DFT results

When Ag2MnSiS4 (space group I-42m) (spins parallel) is calculated with LDA+U, the net moment is 0.62 μB/atom. We ran HSE12s on tetragonal MnSiAl<sub>2</sub> (space group I4/mmm) and found that its net moment is 0.97 μB/atom. We ran DFT-r2SCAN on CeAg2In (space group P42/mmc) and found that its net moment is 0.32 μB/atom. When monoclinic C<sub>4</sub>H<sub>12</sub>Br<sub>4</sub>CuN<sub>2</sub> (space group C2/c) (at 12 gigapascals) is calculated with DFT (LDA), the net moment is 0.04 μB/atom. When VAlF5 (space group Immm) is calculated with LAK, the net moment is 0.43 μB/atom. When rhombohedral CsTmS<sub>2</sub> (space group R-3m) (+1% equibiaxial strain in (0001)) is calculated with LDA (VWN), the net moment is 0.50 μB/atom. When TiMoCo10 (space group R-3) is calculated with DFT-PBEsol, the net moment is 0.84 μB/atom. When D019 MoCo<sub>3</sub> is calculated with DFT-r2SCAN, the net moment is 0.48 μB/atom. We ran DFT-PBEsol on Au6Mn5 (space group Immm) (remark: not the ground state) and found that its net moment is 1.83 μB/atom. When orthorhombic CaFeIrGe<sub>2</sub> (space group F222) (ordered variant in F222) is calculated with DFT-HSE06, the net moment is 0.56 μB/atom. When hexagonal Fe<sub>3</sub>SnS<sub>2</sub> (space group P6<sub>3</sub>/mmc) is calculated with DFT (LDA), the net moment is 1.02 μB/atom. We ran DFT-HSE06 on orthorhombic VTe (space group Cmcm) (ε = +2.4% along [100], all other strain components zero) and found that its net moment is 0.00 μB/atom. We ran DFT-r2SCAN on CaFe2Si2 (space group I4/mmm) and found that its net moment is 0.81 μB/atom. We ran DFT-r2SCAN on Lu6MnAs2 (space group P-62m) and found that its net moment is 0.11 μB/atom. When Zr2VS4Se2 (space group P3m1) is calculated with HSE06+D3(BJ), the net moment is 0.11 μB/atom. When trigonal Fe<sub>2</sub>Pt<sub>7</sub> (space group P-31m) ([0001] axis strained uniaxially by +0.5%) is calculated with BEEF-vdW, the net moment is 0.96 μB/atom. We ran DFT-r2SCAN on orthorhombic PbRuO<sub>3</sub> (space group Pnma) and found that its net moment is 0.39 μB/atom. When trigonal Fe<sub>3</sub>Co<sub>2</sub> (space group P-3m1) (-1.5% equibiaxial strain in (0001)) is calculated with BEEF-vdW, the net moment is 2.26 μB/atom. When triclinic V<sub>2</sub>AgO<sub>6</sub> (space group P-1) (at 4 gigapascals) is calculated with DFT-PBEsol, the net moment is 0.00 μB/atom. When tetragonal TiTaO<sub>4</sub> (space group I-4m2) is calculated with DFT-PBEsol, the net moment is 0.12 μB/atom. We ran DFT-r2SCAN on Ru5NiCu4 (space group P3m1) and found that its net moment is 0.25 μB/atom. When Ba2FeTaO6 (space group P4/mmm) (+0.8% biaxial strain in the (001) plane) is calculated with DFT-HSE06 (remark: not the ground state), the net moment is 0.50 μB/atom. We ran WC on tetragonal Pb<sub>2</sub>FeTaO<sub>6</sub> (space group P4/mmm) (remark: not the ground state) and found that its net moment is 0.39 μB/atom. We ran DFT-r2SCAN on tetragonal CoRh<sub>6</sub>Ag (space group P4/mmm) (remark: not the ground state) and found that its net moment is 0.07 μB/atom.